DFT results

TiPtCu (I4mm); r²SCAN; total magnetic moment per atom 0.00 μB per atom
AuSnBO$_4$ (P2$_1$/c); r²SCAN+rVV10; total magnetic moment per atom 0.00 μB per atom
Y4TiSb5 (R-3m); r²SCAN+rVV10 (remark: the magnetic order is undecided); total magnetic moment per atom 0.00 μB per atom
CrAl$_3$ (I4/mmm); r²SCAN; total magnetic moment per atom 0.00 μB per atom
Cu2GeSb2S6 (Cm); optB86b-vdW; total magnetic moment per atom 0.00 μB per atom
CaB$_2$O$_4$ (P2$_1$); r²SCAN; total magnetic moment per atom 0.00 μB per atom
FeCuAlGe (F$\bar{4}$3m); PBEsol; total magnetic moment per atom 0.00 μB per atom
MgHf$_2$Ta$_2$C$_2$ (P$\bar{3}$m1); r²SCAN; total magnetic moment per atom 0.00 μB per atom
Cu$_2$Mg$_4$V$_2$O$_{11}$ (C2/m); HSE06; total magnetic moment per atom 0.00 μB per atom
Zr$_3$C (Fddd); r²SCAN; total magnetic moment per atom 0.00 μB per atom
Zr$_2$AlSb$_2$ (Immm); r²SCAN+rVV10; total magnetic moment per atom 0.00 μB per atom
Cr$_2$FeP$_3$ (Pnma); r²SCAN; total magnetic moment per atom 0.00 μB per atom